DFT results

crystal; symmetry; system; functional; remark; result; observed
LaNi2Al3; P6/mmm; Sr substituting for La, 1 in 9; PBEsol; -; ΔE_sub 1.2 eV; -
Ti2Nb4Co7; R3m; Al atom occupying a Ti lattice site (AlTi) (15-fold site), 1 in every 8 substituted; r2SCAN; doubtful; "DOS within ~0.4 eV of EF 1.057 states/eV per atom; electron spin polarization in an energy window around EF -8.87 %; total spin moment per cell 25.05 μB; largest local magnetic moment (spin contribution) 1.817 μB"; -
β-uranium sesquinitride; -; -; HSEsol; -; calculated band gap 0.0 eV; -
(101) Sr3Ca4 surface; I4/mmm; t_film = 9.0 Å; r2SCAN; -; DOS within ~0.2 eV of EF 1.409 states/eV per atom; -
(100) Y3Sn7 surface; Cmmm; t_film = 8.7 Å; MS0; doubtful: it includes the strain energy of another functional's geometry; E_surf 0.9 J m-2; -
Ti3MnRh2; P4/mmm; neutral Mn vacancy, 24-atom cell, from the pure elements; r2SCAN; -; ΔEf 1.6 eV; -
Ba3Mg2Zn; P4/mmm; -; PBEsol; -; formation enthalpy -0.1 eV atom⁻¹; -
Al2O3 (aluminum oxide); Cm; neutral O vacancy (VO) (3-fold site), cell size N_atoms = 30; LAK; -; "calculated width of the largest electronic gap close to EF 4.549 eV; calculated E_LUMO − E_HOMO 4.549 eV"; undoped Al2O3 (sapphire, R-3c): band gap 9.0 eV (300 K)
(110) Ru3Ir2NiAl2 surface; P4/mmm; t_film = 9.6 Å; HISS; -; work function Φ 5.2 eV; -
Pt5SnSb; P4/mmm; -; TPSS; -; DOS within ~0.4 eV of EF 0.383 states/eV per atom; -
Sc3PdSn2; P4/mmm; -; r2SCAN; -; "elastic tensor component C33 127.5 GPa; elastic tensor component C44 31.43 GPa; Poisson's ratio νH in the Hill approximation 0.354; longitudinal wave velocity of the polycrystalline aggregate 4.400 km/s; speed of sound (shear waves, polycrystal) 2.089 km/s; elastic Debye temperature θD 253.2 K"; -
Ca2VO3; C2/m; neutral O vacancy (next to 3 Ca and 3 V), 48-atom cell; r2SCAN; -; "mean outward relaxation of the nearest neighbours around the defect -0.001 angstrom; maximum host-atom displacement 0.054 angstrom"; -
ScHf2Zn9; C2/m; -; LDA; -; DOS within ~0.4 eV of EF 0.636 states/eV per atom; -
BiSbS3; C2/m; 2D slab, 2 ML; HSE06+D3; -; "nearest-neighbor distance averaged over all atoms 2.510 angstrom; thickness excluding van der Waals radii 16.08 angstrom; mean interlayer distance 9.511 angstrom"; -
Hf5AlSn2; C2/c; neutral Al vacancy (VAl), cell size N_atoms = 32; WC; -; DOS within ~0.4 eV of EF 0.971 states/eV per atom; -
(11-20) SrGa5 surface; P6/mmm; t_film = 9.1 Å; HSEsol; -; calculated band gap 0.0 eV; -
(010) Ag2PbBr4 surface; C2/m; t_film = 11.2 Å; r2SCAN; -; ionisation energy 6.1 eV; -
Ga2Se2Te; I41md; Zn atom occupying a Ga lattice site (ZnGa), 1 in every 16 substituted; HSE06; -; "calculated width of the largest electronic gap close to EF 2.177 eV; calculated E_LUMO − E_HOMO 0.337 eV; largest local magnetic moment (spin contribution) 0.441 μB"; -
AuRhO2; P63/mmc; (10-10) surface, 5.3 Å film; HISS+SOC; -; calculated direct band gap 1.618 eV; -
BaAg2F8; I422; Zn substituting for Ag, 1 in 6; TASK; -; calculated E_LUMO − E_HOMO 0.508 eV; -
Zr3O; -; (11-20) film, about 11 Å thick, with Sn for the outermost Zr; HISS; doubtful: this k-mesh is coarse for a metal; work function Φ 4.9 eV; -
NiFe; I41/amd; (001) surface, 12.4 Å film; HSE06; doubtful; work function Φ 4.3 eV; -
(11-20) La2SbSe surface; R-3m; t_film = 8.9 Å; HSE06; -; calculated band gap 0.0 eV; -
RhPd8; I4/mmm; -; PBEsol; -; DOS within ~0.2 eV of EF 2.136 states/eV per atom; -
Cd3Zn2Te5; Cm; -; HSE06; -; "mass density 5.621 g cm⁻³; nearest-neighbor distance averaged over all atoms 2.734 angstrom; a-axis lattice constant 14.97 angstrom; lattice parameter b 4.511 angstrom; length of lattice vector c 11.09 angstrom; lattice parameter β (conventional cell) 119.2 deg"; -
Rh2PdAl3; P4/mmm; Au substituting for Pd, 1 in 4; MACE-MPA-0 (machine-learned potential); -; ΔE_sub 1.2 eV; -
(100) NiAu2CuSn2 surface; Immm; t_film = 7.9 Å; r2SCAN; -; E_surf 0.9 J m-2; -
U2SbN2; I4/mmm; -; HISS; -; "DOS within ~0.4 eV of EF 0.406 states/eV per atom; electron spin polarization in an energy window around EF 65.57 %; largest local magnetic moment (spin contribution) 1.416 μB"; -
Zr5Pt3; P63/mcm; Mo atom occupying a Zr lattice site (MoZr) (8-fold site), 1 in every 20 substituted; MS-PBEl; doubtful: it includes the strain energy of another functional's geometry; ΔE_sub 0.5 eV; -
(010) anticotunnite lithium sulfide surface; -; t_film = 9.4 Å; HSE06; -; "nearest-neighbor distance averaged over all atoms 2.352 angstrom; vertical distance between the film's topmost and bottommost nuclei 8.011 angstrom; minimum distance between any two atoms 2.304 angstrom"; -
ScIn3S6; R3; As atom occupying a S lattice site (AsS) (site 2 of 2), 1 in every 18 substituted; r2SCAN; -; "a-axis lattice constant 6.578 angstrom; length of lattice vector c 17.82 angstrom; average distance from the dopant site to its 4 nearest neighbors 2.759 angstrom; relative change in mean atomic volume 1.306 %"; -
Hf3Zr3RhSb2; P31m; Ta atom occupying a Hf lattice site (TaHf), 1 in every 9 substituted; r2SCAN; -; DOS within ~0.4 eV of EF 0.656 states/eV per atom; -